{"formula": "tetragonal In5GaP4As2", "sg": "P-4m2", "case": "neutral As vacancy defect, 24-atom cell, from the pure elements", "xc": "PET-MAD-S 1.6 (machine-learned potential)", "defect formation enthalpy ΔH_f [eV]": 2.34}